Calculated properties

formula; space group; case; theory; remark; result
Si0.5Ge0.5(100)-(2×1):H surface (one H per dimer atom); -; reaction Si-H* + SiH2(NEt2)2 → Si-SiH2(NEt2)* + HNEt2 (ligand exchange on a hydrogen-ended surface), 1.22 nm² cell; rev-vdW-DF2//r2SCAN+rVV10; "not checked against measurements; a higher saddle may lie on the way; a lower path may exist; one random arrangement of the alloy; the saddle covers only part of the step"; "activation energy with respect to the adsorbed reactant 0.93 eV; TS energy vs. separated reactants 0.32 eV; overall energy barrier including desorption (largest rise from any state to a later one) 0.93 eV"
As2Se3; C2/m; interstitial Pd atom, with the pure elements as reservoirs; r2SCAN+rVV10 with HSE06 band edges; "a lower state may be missing; not checked against measurements"; "defect formation energy at mid-gap 0.35 eV; most stable charge state with the Fermi level at midgap 0.00 e"
polar o-Hf0.5Zr0.5O2 co-doped on the cation sublattice with Y (3.12%) and P (3.12%); -; stress-free, one quasi-random Hf15Zr15YPO64 cell; r2SCAN; not checked against measurements; calculated electronic band gap (counting any defect levels) 4.36 eV
defective α-AlF3(01-12) surface with one AlF3 added as an ad-unit; -; ligand transfer F* + HI → I* + HF, which hands I to the added Al atom (originally bonded to 5 F), 1.92 nm² cell; ωB97M-V//r2SCAN+rVV10; "r2SCAN+rVV10 missed its lab check on barriers; the barrier may be largely the molecule's release from another site"; "reaction barrier with respect to the adsorbed reactant 1.66 eV; ETS relative to the separated reactants 0.86 eV; reverse activation energy from the adsorbed products 0.88 eV"
2×1-reconstructed Si(100) slab with both atoms of every dimer singly F-terminated; -; "surface F atom (bonded to Si of the adsorbate; 0.1 Å below the adsorbate-free surface's top heavy atom) beside reacted trisilylamine (split into FH8NSi3 (with F from the slab, with no bond to the surface) and H (on Si)), coverage 0.85 per nm²"; r2SCAN ΔSCF on r2SCAN+rVV10 geometries; "its lab check passed, but had no case like this; other products may be lower"; F 1s binding energy (referenced to the vacuum level of the adsorbate-free surface, calibrated to one measured line) 691.90 eV
V_O + 2H defect close to the orthorhombic HfO2(100)/amorphous SiO2 interface; -; 0.7 Å into the orthorhombic HfO2 from interface 1; HSE06; "one site in one model; a lower state of another sort isn't counted; the passivant doesn't stay bonded at the defect; its depth differs with its charge; not checked against measurements"; binding energy (positive if bound) relative to 2 separate atoms of interstitial H 6.1 Å into the orthorhombic HfO2 (Fermi level at the VBM of orthorhombic HfO2) 0.14 eV
theta-Al2O3; -; Al-site Mg paired with Al-site Mg, charge +1, spin 3/2, on the Al site with 4 O at a mean 1.77 Å and the Al site with 6 O at a mean 1.93 Å, about C1 symmetry, nucleus: Mg with 4 O at 1.85 to 1.93 Å, part of the defect, 1.91 Å from the atom with the most spin; DD-PBE0 on HSE06 geometries; -; "magnesium-25 quadrupole coupling constant eQV_zz/h -11.2 MHz; spin density integrated over the atom's Voronoi cell -0.009 electrons"
Mo3Si; Pm-3n; Si-site Ti, rich limits set by the pure elements or spontaneous vacancies, ignoring other compounds; optB86b-vdW on r2SCAN geometries; not checked against measurements; "dissolution energy of Ti from bulk Ti (Mo-rich) -0.08 eV; dissolution energy of Ti from bulk Ti (Si-rich) 1.14 eV"
TiC; Fm-3m; sodium impurity atoms dissolved, rich limits set by the pure elements or spontaneous vacancies, ignoring other compounds; RPBE on r2SCAN geometries; not checked against measurements; "equilibrium activation energy for diffusion by the interstitial mechanism, relative to its most stable site (Ti-rich limit) 4.02 eV; equilibrium activation energy for diffusion by the interstitial mechanism, relative to its most stable site (C-rich limit) 4.52 eV"
IrAl3; P63/mmc; cleavage fracture on (0001) planes, Na3As-type structure, cut between atomic planes 1.24 Å apart, with Al outermost on both sides; r2SCAN; r2SCAN probably overstates the clean faces' magnetism; "normal traction Tn at rigid opening δ = 0.15 Å 13.4 GPa; normal traction Tn at rigid opening δ = 0.3 Å 20.3 GPa; normal traction Tn at rigid opening δ = 0.45 Å 23.4 GPa; normal traction Tn at rigid opening δ = 0.56 Å 24.0 GPa; normal traction Tn at rigid opening δ = 0.6 Å 24.0 GPa; normal traction Tn at rigid opening δ = 0.8 Å 21.9 GPa"
PtAl2; Fm-3m; interstitial Ar diffusion, at rest Ar takes a site of Pt and pushes that atom out; RPBE on rescaled r2SCAN geometries; "not checked against measurements; the lowest interstitial has a host atom off its site, which may take a high barrier to reach; in the undisturbed crystal it would dissolve less, bind to vacancies much more strongly and perhaps move faster; the saddle has a very soft mode, so its vibrations are rough; reaching this path from the most stable site may cost more"; 3D diffusion barrier with r2SCAN zero-point correction 1.51 eV
Al diffusion along the coincident-site Ru(0001)/TiN(111) heterointerface (N-terminated TiN); -; matched at 16:13 surface cells, rotated by 13.9°, TiN strained by 0.3% and 0.3%; RPBE; "the same calculation in r2SCAN missed its lab check; an idealized interface"; "[2-1-10] diffusion activation energy, migration plus any defect formation 2.83 eV; [01-10] diffusion activation energy, migration plus any defect formation 2.83 eV; activation energy difference relative to bulk diffusion, along the easiest direction -1.60 eV; ΔQ + E_seg for the direction of lowest activation energy, with ΔQ = Qgb − Q_bulk -2.43 eV"
Ge; -; substitutional Cu, at the measured lattice, charge -1, spin 1, about C3v symmetry, nucleus: Ge with 1 Cu at 2.31 Å and 3 Ge at 2.45 Å, 2.31 Å from the atom with the most spin; DD-PBE0 on HSE06 geometries; "the ground state is unsure; probably depends on the cell's size; sensitive to the k-mesh"; spin density integrated over the atom's Voronoi cell 0.011 electrons
amorphous Ga-Zn-O with Ga:Zn = 5:1; -; "O atom (bonded to 3 Ga; 2.86 Å from the defect) at an O vacancy holding two H (charge 0; as two H on metals; the missing O was bonded to 3 Ga; nearest metals Ga at 1.8 Å, Ga at 2.1 Å, Ga at 2.2 Å, Ga at 3.1 Å and Zn at 3.4 Å)"; LAK on r2SCAN geometries; "such values missed their lab check; a learned potential made the glass"; ¹⁷O quadrupole coupling C_Q (eQV_zz/h) 4.80 MHz
4H-SiC; P63mc; Si-site Be paired with Si-site Mg, 4H polytype, charge 0, spin 1, on the hexagonal site of Si and the hexagonal site of Si, about C1 symmetry, nucleus: C with 3 Si at 1.85 to 1.87 Å and 1 Mg at 2.13 Å, with the most spin, mean of 2 alike; r2SCAN on HSE06 geometries; "may be spin-contaminated; in a test radical the isotropic part was over 25% off the all-electron value"; "isotropic ¹³C hyperfine coupling constant 32.1 MHz; anisotropic ¹³C HFC A_aniso (A∥ = A_iso + 2A_aniso) 20.8 MHz"
shorted capacitor of polar (Pca21) Hf0.5Zr0.5O2 (001) on Ti-ended TiN(111) and under Nb-ended NbN(111); -; 8 cation planes thick, ordered alloy, rock-salt TiN and rock-salt NbN strained to fit the film, abrupt single-domain model, polarization counted from cubic fluorite, polarized toward the top interface; r2SCAN+rVV10; not checked against measurements; average out-of-plane polar displacement of cations relative to anions in the bulk 0.29 Å
a shorted capacitor of wurtzite Al0.67Sc0.33N (0001) on Mo(110) and under Ru(0001); -; 8 cation planes thick, ordered alloy with zigzag chains of the rarer cation, bcc Mo and hcp Ru strained to fit the film, abrupt single-domain model, polarized away from the top interface; r2SCAN+rVV10; not checked against measurements; "polarisation perpendicular to the film for its central atomic structure at E = 0, relative to the h-BN-like layered phase 105.3 μC/cm²; displacement field D in the middle of the film 104.7 μC/cm²; out-of-plane strain at the film centre with respect to bulk constrained to the same in-plane lattice 0.0 %; average out-of-plane polar displacement of cations relative to anions in the bulk 0.50 Å"
Ge at the Cu(111)/3C-SiC(111) coincidence interface with Si-terminated SiC; -; one solute atom per 0.72 nm², matched at 13:9 surface cells, rotated by 13.9°, SiC strained by -1.4% and -1.4%; RPBE; "not checked against measurements; an idealized interface, with no sites tried inside the SiC"; E_seg at the most favorable segregation site, relative to a substitutional site in bulk Cu (negative if bound) -0.38 eV
an O vacancy with added 2 H near the interface of Al2O3 on GaN(0001); -; 1.1 Å into the amorphous Al2O3 from interface 1, the Ga face, (0001), of GaN against Al2O3; HSE06; "one site in one model; includes a wider rearrangement of the stack; a lower structure may be missing; the passivant doesn't stay bonded at the defect; not checked against measurements"; binding energy (positive if bound) relative to 2 separate atoms of interstitial H 5.1 Å into the amorphous Al2O3 (Fermi level at the VBM of GaN) -3.40 eV
thermal ALD of NiAl on Al-terminated NiAl(100) from Ni(CH2CHCH2)Cp, then AlH(CH3)2; -; doses: 10 Pa for 2 s then 100 Pa for 10 s, with 5 s purges; a mean-field microkinetic model on RPBE//rev-vdW-DF2 (worse than guessing on published processes); "this model missed its lab check; growth from the precursor alone may be false; the precursor already loosens a ligand as it lands; the model has no sink for the precursor's carbon, so any that stays limits growth; saturation is unsure, as dense layers rebuild the surface; the cycles deposit an excess of the co-reactant's metal, with solid C favoured; the co-reactant alone keeps depositing its own metal"; "net growth per cycle (GPC) of Al at 200 °C 62 atoms/nm²; net growth per cycle (GPC) of Ni at 200 °C 0.00 atoms/nm²; net growth per cycle (GPC) of Al at 400 °C 64000 atoms/nm²; net growth per cycle (GPC) of Ni at 400 °C 0.071 atoms/nm²"
amorphous In-Ga-Zn oxide (In:Ga:Zn = 1:2:1); -; "Ga atom (bonded to 4 O; 3.33 Å from the defect) at an O vacancy holding one H (charge -1; as H on metal; the missing O was bonded to 1 In and 2 Zn; nearest metals Zn at 1.7 Å, Zn at 1.9 Å, In at 2.3 Å, Ga at 3.3 Å and Ga at 3.7 Å)"; r2SCAN; "such values missed their lab check; a learned potential made the glass; metals trap two of the electrons, and in HSE06 such forms are almost never as stable as charge +1"; "gallium-71 quadrupolar coupling C_Q 16.3 MHz; asymmetry parameter of the nuclear quadrupole interaction 0.81"
α-cristobalite SiO2 (101) with a trimethylsiloxy grafting density of 2.4 nm⁻² and a surface OH density of 2.4 nm⁻²; -; "C atom (in a molecule with no bond to the surface; bonded to 3 H and N; one of 2 alike) of intact adsorbed 1,3-dimethylimidazol-2-ylidene, coverage 0.61 per nm²"; PBEsol ΔSCF on r2SCAN+rVV10 geometries; "its lab check passed, but had no case like this; one of several forms of this termination"; C 1s binding energy (referenced to the vacuum level of the adsorbate-free surface, calibrated to one measured line) 291.11 eV
amorphous In-Zn oxide (In:Zn = 1:5); -; "O atom (bonded to 1 In and 3 Zn; 3.39 Å from the defect) at an O vacancy with one H 2.3 Å away (charge -1; as H on metal; the missing O was bonded to 1 In and 4 Zn; the metals nearest to the vacant site are Zn at 1.5 Å, Zn at 1.7 Å, Zn at 2.0 Å, Zn at 2.4 Å and In at 2.4 Å)"; LAK on r2SCAN geometries; "such values missed their lab check; a learned potential made the glass; it may ionize in a larger cell; metals trap two of the electrons, and in HSE06 such forms are almost never as stable as charge +1"; ¹⁷O quadrupole coupling C_Q (eQV_zz/h) 1.96 MHz
the reaction RuCl(CO)3* → RuCl(CO)2* + CO* on Al/Ru-terminated RuAl(110); -; -; rev-vdW-DF2; this method missed its lab check; energy barrier for the surface reaction from the adsorbed initial state 0.12 eV